Formula, Symmetry, Case, Theory, Remark, Result
otherwise H-covered Si(001)-2×1 with rebonded SB steps, -, "reaction Ge2H6(g) → Ge2H5* + H* (dissociative adsorption) at two neighbouring rebonded atoms at a step's foot (bare Si and bare Si), 4.73 nm² cell", r²SCAN+rVV10, this method missed its lab check on barriers; the saddle may be that of another motion, "ΔE‡ (from the adsorbed state) 0.05 eV; ΔE_TS with reactants at infinite separation as reference -0.38 eV; reverse reaction barrier 2.40 eV; overall activation energy, largest rise from any state to a later one 0.05 eV"
Rh, Fm-3m, "In migration by the vacancy mechanism, path: the lowest for long-range travel, on Rh's site, paired with a vacancy of Rh", PBEsol, this method missed its lab check, migration barrier at a hydrostatic volumetric strain of -1.5% 2.204 eV; migration barrier at a hydrostatic volumetric strain of +1.5% 2.050 eV; diffusion barrier with -2% equibiaxial strain applied in the (111) plane (most favourable orientation) 2.206 eV; diffusion barrier with +2% equibiaxial strain applied in the (111) plane (most favourable orientation) 1.941 eV; minimum hopping barrier among orientations at ε = -1% under uniaxial stress σ ∥ [100] 2.074 eV; minimum hopping barrier among orientations at ε = +1% under uniaxial stress σ ∥ [100] 2.007 eV
wurtzite AlN, "P6_3mc, No. 186", "Zr on the Al site (Zr_Al), +1 charge state, excluding phonon scattering by free carriers, isotropic average", r²SCAN + T-matrix and Boltzmann transport, this method missed its lab check on dopants that give free carriers; the defect's scattering is probably a little low, n_defect for a 10% reduction in κ_L at 300 K 3.1e+18 cm⁻³; n_defect for a 50% reduction in κ_L at 300 K 5.9e+19 cm⁻³
SiO2 on Si(001) under 1.5% biaxial tension, -, O atom (bonded to 2 Si at 1.59 to 1.65 Å with an angle of 165°; 1.6 Å from the defect's centre; 0.3 Å into the amorphous SiO2 from the interface) at a Si dangling bond (backed by two Si and one O) (charge +1; 1.0 Å into the Si from the interface) in a stack, HSE06 ΔSCF, atoms' shifts narrowly missed their lab check; one small model of the interface, O 1s binding energy shift relative to the average inside the defect-free amorphous SiO2 -0.11 eV
splitting of adsorbed Al(N(CH3)2)3I into surface-bound Al(N(CH3)2)3 and one iodine adatom on the aluminum-terminated (110) face of Al3Ti, -, -, harmonic transition-state theory on rev-vdW-DF2, this method missed its lab check on barriers, log10 of the forward rate constant in s⁻¹ at 200 °C 6.9; log10 of the forward rate constant in s⁻¹ at 300 °C 8.1; log10 of the forward rate constant in s⁻¹ at 400 °C 9.0; log10 of the reverse reaction rate per site in s⁻¹ at unit coverages and 300 °C 2.5
monoclinic HfO2, "P2_1/c, No. 14", "Mg on the Hf site (Mg_Hf), net charge -2 e", r2SCAN, -, minimum magnesium–oxygen separation r_min 2.02 Å; Mg–O stretching force constant for the nearest O atom 3.4 eV/Å²; interatomic distance r_Mg–O (2nd nearest O) 2.07 Å; radial Mg–O force constant k_r (2nd closest neighbouring O atom) 1.9 eV/Å²; 3rd shortest Mg–O interatomic distance 2.14 Å; Mg–O stretching force constant for the 3rd nearest O atom 0.6 eV/Å²
cubic Y2O3, -, "F on the O site next to N on the O site (F_O–N_O), lowest-energy configuration for each charge state", r2SCAN, the pair may not be bound; not checked against measurements, "trace of the relaxation volume tensor for q = +3, E_F at the VBM 7.8 Å³; trace of the relaxation volume tensor for q = +3, E_F at the CBM 20.8 Å³"
amorphous InGaZnO4 (cooled at 3 K/ps), -, "O atom (bonded to 1 In, 2 Ga and 1 Zn; 3.33 Å from the defect) at interstitial H (charge -1; as a hydroxyl; nearest metals Ga at 2.4 Å, In at 2.5 Å, In at 2.8 Å, In at 3.2 Å and Zn at 3.3 Å)", r2SCAN, "not checked against measurements; a learned potential made the glass; it may ionize in a larger cell; metals trap two of the electrons, and in HSE06 such forms are almost never as stable as charge +1; includes a lasting rearrangement of the glass; without the cell's charged background, about 0.2 eV higher per unit of positive charge; with the core hole its sign may differ", "initial-state ΔBE(O 1s) vs. the O mean in the defect-free film 0.32 eV; ΔE_B(O 1s, initial state) with respect to the same site in the defect-free cell -0.44 eV"
gas-phase dissociative ionization e⁻ + Ir(MeCp)(CO) → Ir(MeCp)⁺ + CO + 2 e⁻, -, -, PBE0-D3(BJ)//ωB97X-D3(BJ), not checked against measurements; a ground state's spin is unsure, thermochemical threshold E_th(0 K) 9.39 eV
reaction GeH2(OH2)(g) + e⁻ → GeH2(g) + H2O⁺(g) + 2e⁻, -, -, r²SCAN-D4//ωB97X-D3(BJ), not checked against measurements, thermochemical threshold E_th(0 K) 12.94 eV
intermediate in the aqueous cleavage of the Mo-O bond of MoO2(OH)-OMoO2OH (a cluster model of MoO3) by NH2OH (by its O), -, "3 further explicit waters, etchant at 1 mol/L, a path on which the metal first binds the new group; at this point: with the bond whole and a new group other than water on the metal", ωB97M-V/SMD//B3LYP-D4, -, Wiberg bond index of the Mo–O bond to the leaving group 0.79; IAO charge on the central Mo atom 1.92 e; IAO charge on the leaving O -0.82 e
"SiO2(101) (α-cristobalite, single SiOH: 4.9 nm⁻²)", -, "Ru atom (in H3N2Ru; bonded to 2 N, and to 2 O of the surface) of the adsorbed product of the step O-Ru(C5H5)* + N2H4 → O-Ru(NHNH2)* + CpH (earlier: RuCp2 binds at O-H and loses Cp as CpH), coverage = 0.61/nm2", r²SCAN ΔSCF on r²SCAN+rVV10 geometries, not checked against measurements; the product may have lower forms; about the mean of a spin-split line; less sure for a transition metal in a compound, core-level Ru 3d5/2 binding-energy shift (relative to Ru bonded to 10 C in gaseous RuCp2) 1.21 eV; initial-state part of the Ru 3d5/2 shift (relative to Ru bonded to 10 C in gaseous RuCp2) 0.98 eV; final-state (screening) part of the Ru 3d5/2 shift (relative to Ru bonded to 10 C in gaseous RuCp2) 0.23 eV
interstitial H in amorphous In-Zn oxide (In:Zn = 1:1), -, 162-atom sample no. 3, r2SCAN, a learned potential made the glass; not checked against measurements; the RPA puts such levels lower in energy, E_CBM − ε(+1/-1) for the lowest-energy site at each q (hydride only at q = -1) -1.41 eV
short-circuited Pt(110)/wurtzite AlN(0001)/Pt(110) capacitor, -, "ferroelectric: 8 cation layers, single domain, electrodes: FCC Pt strained to the ferroelectric, interfaces: abrupt", TASK on r²SCAN+rVV10 geometries, the same calculation in r2SCAN+rVV10 missed its lab check; an electrode reconstructed; includes any change in the interface's bonding, n-type Schottky barrier for P away from the electrode relative to P toward it 0.16 eV
gaseous BMeBr, -, name: bromo(methyl)boron, ωB97M-V//ωB97X-D3(BJ), -, "B 2p character of the excess-electron orbital in the relaxed anion 40 %; B 2s character of the excess-electron orbital in the relaxed anion 32 %; Br 4p character of the excess-electron orbital in the relaxed anion 10 %; H 1s character of the excess-electron orbital in the relaxed anion 5 %; proportion of the added electron's orbital lying outside the occupied shells of the free atoms at the optimized anion geometry 9 %; r_rms (added-electron orbital, anion at its optimized geometry) 1.9 Å"
[TiO(C2H2O4)(H2O)4]²⁺(aq), -, "distorted octahedral, singlet, ligand bound by 1 carboxyl O, protonated at carboxyl O ×2; ligand, in any protonation state: oxalate", B3LYP-D4/C-PCM with no outer waters, -, highest harmonic frequency 3801 cm^-1
gaseous MnI(CO)4, -, name: tetracarbonyliodomanganese, ωB97X-D3(BJ), -, distance between Mn and I 2.524 Å; shortest Mn–C bond length (central atom to ligand) 1.816 Å; longest Mn(center)–C(ligand) distance 1.882 Å; minimum bond angle θ(C–Mn–C) 92 deg; widest angle at manganese between two Mn–C bonds 173 deg; min ∠C-Mn-I 87 deg
gas-phase reaction Si(CH3)3(N(CH3)2) + Si(CH3)(OSiH3)3 → Si(CH3)4 + Si(OSiH3)3(N(CH3)2), -, second reactant: a molecular model of a methyl; surface modeled: a low-k organosilicate, transition-state theory with Eckart tunneling on r²SCAN-D4//ωB97X-D3(BJ), not checked against measurements, common logarithm of the high-pressure limiting rate coefficient in cm³ molecule⁻¹ s⁻¹ at 100 °C -50.4; common logarithm of the high-pressure limiting rate coefficient in cm³ molecule⁻¹ s⁻¹ at 200 °C -43.6; common logarithm of the high-pressure limiting rate coefficient in cm³ molecule⁻¹ s⁻¹ at 300 °C -39.2; common logarithm of the high-pressure limiting rate coefficient in cm³ molecule⁻¹ s⁻¹ at 400 °C -36.0
cuprite Cu2O, -, Ni on the Cu site (Ni_Cu), r²SCAN with HSE06 band edges, this method missed its lab check on levels, "E_ZPL (hole capture, initial charge -1) 1.68 eV; lattice relaxation energy for hole capture by the -1 charge state 0.07 eV; FWHM at 300 K of the luminescence from hole capture by a centre of charge -1 0.14 eV"
amorphous In-Ga-Zn oxide (In:Ga:Zn = 5:1:3), -, "In atom (with a share of the trapped electrons; neighbours O at 2.15, 2.18, 2.18 and 2.23 Å; nearest metal Ga at 2.99 Å; 2.12 Å from the defect) at an O vacancy (charge 0; the missing O was bonded to 2 In, 1 Ga and 1 Zn; nearest metals Ga at 1.8 Å, In at 2.1 Å, In at 2.1 Å, Zn at 2.5 Å and Ga at 3.5 Å)", HSE06 ΔSCF on r²SCAN geometries, not checked against measurements; a learned potential made the glass, ΔE_B(In 3d) with respect to the pristine-film In average -0.29 eV
"amorphous mixed oxide of indium, gallium and zinc in the atomic proportions 2:2:1", -, "O atom (bonded to 2 In and 1 Ga; 2.76 Å from the defect) at interstitial H (charge -1; as H on metal; nearest metals In at 1.9 Å, In at 2.0 Å, In at 2.8 Å, In at 3.1 Å and In at 3.4 Å)", LAK on r²SCAN geometries, such values missed their lab check; a learned potential made the glass; usually not the lowest form at this charge, ¹⁷O quadrupolar coupling constant C_Q 4.88 MHz
gas-phase reaction Si(nPr)F3 → SiF3 + nPr, -, -, PBE0-D3(BJ), -, "d_reactant(Si-C), leaving ligand 1.833 Å; total Wiberg-Mayer bond index to the leaving ligand 0.85; k_rel (relaxed force constant) of the bond undergoing dissociation 324 N/m; q_Bader(leaving ligand) in the reactant -0.65 e; electronic dissociation energy to unrelaxed fragments 445 kJ/mol"
pristine Mo(110), -, "reaction MoOCl4 → MoCl4* + O* at a full inhibitor layer of butanal (bound by butanal → C4H7O* + ½ H2; 5.9 per nm²), cell footprint 1.54 nm²", r²SCAN+rVV10, not checked against measurements; an unconfirmed saddle; its electronic state is in doubt, "ΔE‡ relative to the separated reactants -0.19 eV; shift of the transition-state energy by the inhibitor, inhibited less uninhibited surface, each at its best site 6.09 eV"
"Pca2₁ HfO2 with 3.12% Mg on cation sites, compensated by vacancies on 1.56% of O sites", -, "biaxially strained (0%) (111) film, one Hf31MgO63 special quasi-random supercell, monodomain state, direction 1 the long axis and direction 3 the polar axis, with P measured from fluorite", r²SCAN+rVV10, -, e33^clamped-ion 0.58 C/m²; internal-strain term of e33 -1.85 C/m²; unrelaxed-ion elastic constant C33 447 GPa
gaseous GeH2(OMe), -, name: dihydrido(methoxo)germanium, r²SCAN-D4//ωB97X-D3(BJ), not checked against measurements, vertical ionization energy 8.30 eV; adiabatic ionization energy 7.39 eV; EA (vertical) 0.94 eV; adiabatic electron affinity E_ea 1.75 eV; VDE of the anion 2.46 eV
CoSi2, "Fm-3m, No. 225", "free-standing 0.61 nm thick (111) film, 6 atomic layers thick, terminated on each side by Si 0.77 Å above the next Co plane before relaxation, ordered top-side H adsorption at 8.2×10¹⁴ atoms/cm², [10-1] transport at 300 K", RPBE on rescaled r²SCAN geometries, not checked against measurements, "ballistic electrical conductance per unit transverse length 4.29 G₀/nm; conductance per unit cross-section in the ballistic limit 0.534 ×10¹⁵ S/m²; ballistic conductance per area normalized to the bulk value 0.682; conductivity ratio σ/σ_bulk assuming equal, constant relaxation times 0.729; ballistic conductance relative to the clean film along the same crystal direction 0.518"
"amorphous mixed oxide of indium, gallium and zinc in the atomic proportions 2:1:1", -, "In atom (bonded to 5 O at 2.06 to 2.24 Å), pristine, quenched model 7", r2SCAN, "such values missed their lab check, which had only other elements; a learned potential made the glass", ¹¹⁵In quadrupole coupling C_Q (eQV_zz/h) 150 MHz; electric-field-gradient (EFG) asymmetry η 0.71
pair of neutral Li and O atoms in vacuum, -, "lowest-lying state found, central collision (b = 0), energy in the centre-of-mass frame", scalar-relativistic PBE0, not checked against measurements, minimum approach distance at an energy of 1 eV 1.091 Å; minimum approach distance at an energy of 3 eV 1.026 Å; minimum approach distance at an energy of 10 eV 0.884 Å; minimum approach distance at an energy of 30 eV 0.669 Å; minimum approach distance at an energy of 100 eV 0.4309 Å; minimum approach distance at an energy of 300 eV 0.2825 Å
gaseous SeCl, -, name: selenium monochloride, binary-encounter-Bethe (BEB) theory on Hartree-Fock orbitals with an ωB97M-V threshold, not checked against measurements, total EI cross section (70 eV) 7.15 Å²; total EI cross section (100 eV) 6.71 Å²; total EI cross section (200 eV) 5.04 Å²; total EI cross section (500 eV) 2.83 Å²; total EI cross section (1000 eV) 1.68 Å²
"amorphous mixed oxide of indium, gallium and zinc in the atomic proportions 5:1:6", -, "O atom (bonded to 3 In and 1 Zn; 3.21 Å from the defect) at interstitial H (charge +1; as a hydroxyl; nearest metals Zn at 2.5 Å, In at 2.5 Å, Ga at 2.6 Å, Zn at 2.7 Å and Zn at 3.0 Å)", r2SCAN, such values missed their lab check; a learned potential made the glass; includes a lasting rearrangement of the glass, ¹⁷O quadrupolar coupling constant C_Q -0.80 MHz; electric-field-gradient (EFG) asymmetry η 0.60
Mo(NH2)F6* dissociation to Mo(NH)F6* and H* on the Mo/N termination of β-Mo2N(001), -, -, optB88-vdW//rev-vdW-DF2, this method puts whole depositions too far uphill, energy of reaction with all species adsorbed separately 0.37 eV
reaction CH2C(C)CCH* → CH2CC* + CHC* on Ru/Si-terminated CsCl-type RuSi(110), -, -, RPBE//rev-vdW-DF2, -, activation energy from the adsorbed reactant 1.29 eV